beta-Ge3N4 in P63/m, Si substituting for Ge, 1 in 12; PBEsol; substitution energy: -2.39 eV